Calculated properties

- OH-terminated a-SiO2, 4.1 OH/nm², etch step (*O)SiF3 + HF(g) + HF(g) → *OH + HF(g) + SiF4(g) (HF breaking the last Si-O back bond, with a second HF as the proton's relay; once the site has reacted with 1 HF), one Si at the site coordinated before the step to F at 1.56, 1.57 and 1.57 Å and O at 1.59 Å, 1.45 nm² simulation cell: ωB97M-V//r2SCAN+rVV10 with a CCSD(T) cluster correction (remark: not checked against measurements; one patch of a glass that a learned potential made; one site of one small amorphous model; the surface is metastable, as it has a lower form) E_coads of both molecules before reaction (negative if bound) -1.11 eV, reaction energy from the separated reactants to the separated products -0.12 eV, energy of reaction from the isolated reactants to the adsorbed products, without desorption -0.96 eV, desorption energy of the two gaseous products together 0.84 eV